First-principles data

| Crystal | Space group | Case | Functional | Bulk modulus [GPa] |
|---|---|---|---|---|
| PrCoSi | P4/nmm | - | DFT-r2SCAN | 61 |
| ordered FeGa0.2Al0.8 | P4/mmm | spin-unpolarized | DFT-r2SCAN | 200 |
| InGeTe | R-3m | - | r2SCAN+rVV10 | 29 |
| yttrium aluminum nitride (Y3AlN2) | P63/mmc | - | DFT-r2SCAN | 109 |